Calculated properties

| compound | case | functional | remark | calculated bandgap (counting any defect levels) [eV] |
|---|---|---|---|---|
| beryllium- and zirconium-codoped wurtzite GaN, with 4.17% and 4.17% of cation sites occupied, respectively | zero external stress, random alloy modelled by one Ga<sub>44</sub>Be<sub>2</sub>Zr<sub>2</sub>N<sub>48</sub> SQS | HSE06 hybrid DFT | this method missed its lab check | 3.3 |